Calculated properties

When Zr on Ru's site in RuAl (Pm-3m) is calculated with r²SCAN (remark: not checked against measurements), the solution energy (against bulk Zr and bulk Ru) is 0.38 eV. We ran LAK ΔSCF on r²SCAN geometries on an O atom (of a hydroxyl; neighbours Ga at 1.95 Å (which has 4 O), Zn at 2.23 Å (5 O), In at 2.42 Å (5 O); H at 0.984 Å; 0.98 Å from the defect) at an O vacancy holding two H (charge +2; as one H on metal and a hydroxyl; the missing O was bonded to 1 In, 1 Ga and 1 Zn; nearest metals Ga at 2.0 Å, In at 2.2 Å, Zn at 2.2 Å, Ga at 3.2 Å and Ga at 3.8 Å) in amorphous 1:4:1 indium-gallium-zinc oxide (remark: a learned potential made the glass; without the cell's charged background, about 0.2 eV higher per unit of positive charge) and found that its core-level O 1s binding-energy shift (relative to its element's mean in the defect-free film) is 1.58 eV. When an O atom (bonded to 2 In and 2 Zn at 1.96 to 2.54 Å) in amorphous In-Ga-Zn oxide (In:Ga:Zn = 1:1:2) (defect-free, quenched sample 7) is calculated with r²SCAN with semicore states (remark: such values missed their lab check; a learned potential made the glass), the quadrupole coupling C_Q of ¹⁷O is 1.97 MHz. When the Ge–Si bond oxidation reaction between Ge(SiH3)(OH)2-SiH3 (cluster representation of SiGe) and the aqueous H2O2/NH3 system (3 additional explicit water molecules, 1 M preassociated etchant, stepwise oxidation) is calculated with LC-ωPBE-D3(BJ)/SMD//B3LYP-D4 (remark: this method missed its lab check), the Gibbs energy of the third transition state relative to the separated reactants (Ge-O forms, O-O breaks and H transfer, 25 °C) is 79.0 kJ/mol. We ran HSE06 ΔSCF on r²SCAN geometries on the O atom (of those within 4 Å) whose 1s level changes most at an O vacancy holding two H (charge 0) in Ga2O3 in the amorphous phase (remark: not checked against measurements; a learned potential made the glass) and found that its core-level O 1s binding-energy shift (relative to its element's mean in the defect-free film, mean over 8 sites) is -0.23 eV, its core-level O 1s binding-energy shift (relative to its element's mean in the defect-free film, lowest of 8 sites) is -0.97 eV, its core-level O 1s binding-energy shift (relative to its element's mean in the defect-free film, highest of 8 sites) is 0.97 eV and its scatter (1σ) of the core-level O 1s binding-energy shift (over 8 sites) is 0.64 eV. We ran LC-ωPBE-D3(BJ)/SMD//B3LYP-D4 on the cluster-model (Si10, H-capped, (111)-like) corner Si(OH)-Si bond under oxidation by H2O2 with HCl in aqueous solution (3 additional explicit water molecules, 1 M preassociated etchant, stepwise oxidation) (remark: this method missed its lab check) and found that its Gibbs energy of the reactant complex relative to the separated reactants (25 °C) is 19.6 kJ/mol, its Gibbs energy of the first transition state relative to the separated reactants (Si-O forms and H transfer, 25 °C) is 97.0 kJ/mol, its Gibbs energy of the intermediate relative to the separated reactants (adduct, 25 °C) is 90.4 kJ/mol, its Gibbs energy of the second transition state relative to the separated reactants (Si-O forms, Si-Si breaks, O-O breaks and H transfer, 25 °C) is 135.5 kJ/mol and its Gibbs energy of the product complex relative to the separated reactants (25 °C) is -483.0 kJ/mol. We ran ωB97M-V/C-PCM//B3LYP-D4 on HF2⁻-mediated Hf–O bond scission in the HfO2 model cluster Hf(OH)3-OHf(OH)3 in water (3 additional explicit water molecules, 1 M etchant, pathway in which the metal first binds the incoming group) (remark: this method missed its lab check; includes the metal's uptake of water; the metal may hold too few waters; forms with a further bridge, which can be much lower, were left out) and found that its Gibbs energy of the reactant complex relative to the separated reactants (25 °C) is -135.5 kJ/mol, its Gibbs energy of the first transition state relative to the separated reactants (Hf-F forms and H transfer, 25 °C) is -119.9 kJ/mol, its Gibbs energy of the first intermediate relative to the separated reactants (with the bond whole and a new group other than water on the metal, 25 °C) is -201.7 kJ/mol, its Gibbs energy of the second transition state relative to the separated reactants (Hf-F forms, 25 °C) is -168.4 kJ/mol, its Gibbs energy of the second intermediate relative to the separated reactants (with the bond whole and a new group other than water on the metal, 25 °C) is -238.5 kJ/mol and its Gibbs energy of the third transition state relative to the separated reactants (Hf-O breaks, 25 °C) is -170.2 kJ/mol. We ran r²SCAN on the V_O–H_i pair in theta-alumina (defect charge +1, O site with coordination number 3, local symmetry Cs) (remark: the H fills the vacancy) and found that its bond length H-Al (the shortest at the defect) is 1.709 Å and its net spin moment is 0 μB. When an ordered monolayer of the alcohol C18H38O (R-OH → RO* + H*, R = octadecyl, H* on a surface anion) on bare tetragonal SrTiO3(001), TiO2-ended (4.95 molecules/nm², 3 per cell) is calculated with BEEF-vdW on rev-vdW-DF2 geometries (remark: this kind of calculation missed its lab check; such changes were mostly too negative; protons moved, so the layer isn't quite the equation's product), the change in work function on coating (the step in the vacuum level, with no band bending) is -0.86 eV. We ran r²SCAN on a Zn atom (bonded to 4 O; 3.70 Å from the defect) at interstitial H (charge -1; as a hydroxyl; nearest metals Zn at 2.4 Å, Zn at 2.5 Å, Zn at 2.5 Å, Zn at 2.6 Å and Ga at 2.8 Å) in amorphous GaZnO_x (Ga/Zn = 1/5) (remark: not checked against measurements; a learned potential made the glass; metals trap two of the electrons, and in HSE06 such forms are almost never as stable as charge +1; includes a lasting rearrangement of the glass; without the cell's charged background, about 0.2 eV higher per unit of positive charge; with the core hole its sign may differ) and found that its initial-state Zn 1s binding-energy shift (relative to its element's mean in the defect-free film) is -0.03 eV and its initial-state Zn 1s binding-energy shift (relative to the same atom without the defect) is -0.18 eV. We ran binary-encounter-Bethe (BEB) theory on G0W0 levels//ωB97X-D3(BJ) on gaseous CF3CH2CH3 (name: 1,1,1-trifluoropropane) (remark: not checked against measurements) and found that its electron energy at the peak of the ionization cross section is 99 eV. We ran r²SCAN on interstitial Ag in cubic BAs (F-43m) and found that its Bader charge of the Ag atom (defect charge +1) is 0.21 e. We ran optB86b-vdW on a bilayer of SnSSe (Se-Sn-S from the bottom) on ZrSe2 sliding from AbC AbC to AbC BcA stacking (sites lettered from the bottom, anions in capitals, strained to a common lattice) (remark: not checked against measurements) and found that its lattice constant is 3.757 Å, its change in the electrostatic potential step (vacuum above minus below) is -82.3 mV and its switchable 2D polarization (half the magnitude of the change in the vertical dipole per area) is 0.364 pC/m. We ran harmonic transition-state theory on r²SCAN+rVV10//rev-vdW-DF2 on HCOOH* → HCOO* + H* on Mo(321) already carrying 5.4 × 10¹⁴ I adatoms/cm² (slab cell with a surface area of 1.11 nm²) (remark: the same calculation in rev-vdW-DF2 missed its lab check on clean surfaces' barriers; the layer rearranges into a higher form than its reference, and a lower one may exist) and found that its log10 of the forward rate constant in s⁻¹ (200 °C) is 10.4, its log10 of the forward rate constant in s⁻¹ (300 °C) is 10.9, its log10 of the forward rate constant in s⁻¹ (400 °C) is 11.3 and its log10 of the backward rate constant in s⁻¹ (300 °C, per site at unit coverages) is -0.6. When a Cl atom (bonded to 2 Hf of the surface) of reacted SiMe2Cl2 (split into C2H6ClSi (on Hf and O) and Cl (on Hf)) on clean m-HfO2(-111) (at a coverage of 0.76/nm²) is calculated with HSE06 ΔSCF on r²SCAN+rVV10 geometries (remark: not checked against measurements; other products may be lower), the core-level Cl 2p3/2 binding-energy shift (relative to Cl bonded to Si in gaseous SiMe2Cl2) is -2.24 eV. We ran rev-vdW-DF2 on the Ir(211) surface step HCOOH(a) → COOH(a) + H(a) (1.6 MeCp/nm² preadsorbed) (slab cell with a surface area of 1.82 nm²) (remark: this method missed its lab check on clean surfaces' barriers; any barrier to entering the layer is left out) and found that its energy of the transition state relative to the gas-phase reactant is -0.94 eV.